Calculations on H-decorated In vacancy near the interface of amorphous HfO₂ on amorphous In₂O₃ (a-In₂O₃ side of interface 1, d = 0.8 Å) with HSE (remark: one site in one model; a metastable level; this method missed its lab check) yield a (+1/0) charge transition level above the VBM of amorphous In₂O₃ of 1.03 eV.